{"compound": "Fe2Co6PdPtNi6", "space_group": "I-42m", "method": "GGA-PBE", "density of states within about 0.4 eV of the Fermi level [states/eV per atom]": 1.124, "spin polarisation near the Fermi level [%]": -53.09, "largest spin moment on one atom [μB]": 2.613}
{"compound": "GeSiCSn", "space_group": "P3m1", "method": "PBE+D3", "density of states within about 0.4 eV of the Fermi level [states/eV per atom]": 0.062}
{"compound": "HfZr2CN2", "space_group": "P-3m1", "system": "sulfur dopant on a carbon site (SC), 1-in-4 replacement", "method": "AM05", "density of states within about 0.4 eV of the Fermi level [states/eV per atom]": 0.295}
{"compound": "PdCo2IrSi8", "space_group": "P2/m", "method": "GGA-PBE", "density of states within about 0.4 eV of the Fermi level [states/eV per atom]": 0.267}
{"compound": "WTaS3Se", "space_group": "P3m1", "system": "arsenic dopant on a selenium site (AsSe), 1-in-4 replacement", "method": "GGA-PBE", "remark": "doubtful", "density of states within about 0.4 eV of the Fermi level [states/eV per atom]": 0.493}
{"compound": "HfTaSe4", "system": "atomically thin sheet, -3% in-plane biaxial strain", "method": "LDA (VWN)", "density of states within about 0.4 eV of the Fermi level [states/eV per atom]": 0.375}
{"compound": "TiVO4", "space_group": "Pc", "method": "r²SCAN+D3(BJ)-ATM", "density of states within about 0.4 eV of the Fermi level [states/eV per atom]": 0.256, "spin polarisation near the Fermi level [%]": 99.68, "largest spin moment on one atom [μB]": 0.808}
{"compound": "Ti2Pt2AlAs", "space_group": "Pmn2_1", "system": "neutral aluminum antisite on the titanium site (AlTi) (next to 2 Al, 3 As, 6 Pt and 4 Ti), 24-site supercell", "method": "DFT-LDA", "remark": "doubtful: the average over energy may be far from the value at the Fermi level itself, and can even change the other way", "density of states within about 0.4 eV of the Fermi level [states/eV per atom]": 0.590}
{"compound": "Fe2Co3Ni3", "space_group": "Pmmm", "system": "manganese dopant on a nickel site (MnNi) (site 3 of 3), doped with 8.33% manganese", "method": "GGA-PBE", "density of states within about 0.4 eV of the Fermi level [states/eV per atom]": 0.933, "spin polarisation near the Fermi level [%]": -46.07, "net spin moment of the cell [μB]": 50.69, "largest spin moment on one atom [μB]": 2.880}
{"compound": "Ge3C", "space_group": "P-3m1", "system": "antimony dopant on a germanium site (SbGe) (next to 4 Ge), 1-in-24 replacement", "method": "GGA-PBE", "density of states within about 0.4 eV of the Fermi level [states/eV per atom]": 0.184}
{"compound": "α-Sn", "space_group": "Fd-3m", "system": "substitutional arsenic dopant (AsSn), 1-in-32 replacement", "method": "r2SCAN meta-GGA", "remark": "doubtful", "density of states within about 0.4 eV of the Fermi level [states/eV per atom]": 0.121}
{"compound": "Ta2Mo2CN3", "space_group": "P3m1", "system": "neutral molybdenum monovacancy (VMo) (site 2 of 2), 32-site supercell", "method": "DFT-LDA", "density of states within about 0.4 eV of the Fermi level [states/eV per atom]": 0.390}
{"compound": "TaVC2", "space_group": "P4/mmm", "system": "neutral V vacancy, 32-atom cell", "method": "GGA-PBEsol", "density of states within about 0.4 eV of the Fermi level [states/eV per atom]": 0.431}
{"compound": "RuAl2", "space_group": "P4/mmm", "system": "tin dopant on an aluminum site (SnAl), 1-in-16 replacement", "method": "GGA-PBE", "density of states within about 0.4 eV of the Fermi level [states/eV per atom]": 0.374}
{"compound": "SnSi3", "space_group": "C2/m", "system": "Al substituting for Sn, 1 in 8", "method": "GGA-PBE", "density of states within about 0.4 eV of the Fermi level [states/eV per atom]": 0.149}
{"compound": "LaMnSi", "space_group": "P4/nmm", "system": "neutral silicon monovacancy (VSi), 24-site supercell", "method": "GGA-PBEsol", "density of states within about 0.4 eV of the Fermi level [states/eV per atom]": 0.976, "spin polarisation near the Fermi level [%]": -40.42, "net spin moment of the cell [μB]": 15.14, "largest spin moment on one atom [μB]": 2.156}